Calculated properties

| formula | space group | system | method | result |
|---|---|---|---|---|
| MoLa2O6 | I41/acd | Mo_La | r2SCAN with HSE06 band edges | E_ZPL (hole capture, initial charge +2) 2.45 eV; Franck-Condon shift d_FC for capture of a hole by a center of charge +2 1.01 eV; average phonon energy ⟨ħω⟩ for hole trapping at a defect of charge +2 72 meV; HR factor S, lower limit (h⁺ capture, charge state +2) 14.0; ΔE_b (classical, nonradiative hole capture, q = +2) 0.52 eV; peak photon energy emitted if hole capture by the +2 charge state is radiative 1.45 eV |
| InP2S6 | R3 | - | r2SCAN+rVV10 | single-layer thickness (outermost atoms, center to center) 3.36 Å; monolayer strain on release from the crystal 0.0 %; centre-to-centre layer separation in the crystal 6.50 Å; shortest interlayer contact distance d_min 3.72 Å |